Simulation summary

water-induced Zr–O bond scission in aqueous ZrF3-OZr(OH)3 (a molecular model of ZrO2) (3 extra explicit H2O, pure water, hydrolysis reaction) was studied in ωB97M-V/SMD//B3LYP-D4 (remark: this method missed its lab check; the metal has fewer neighbors than in many solids, so may react far more easily than its film; the metal may hold too few waters; ωB97M-V's barriers on metals are below measured ones; forms with a further bridge, which can be much lower, were left out), where its continuum solvation part of the Gibbs energy barrier at 25 °C equals -1.2 kJ/mol, its zero-point part of the Gibbs energy barrier at 25 °C equals -3.5 kJ/mol, its thermal enthalpy part of the Gibbs energy barrier at 25 °C equals 0.0 kJ/mol and its entropic (-TΔS) part of the Gibbs energy barrier at 25 °C equals -1.1 kJ/mol.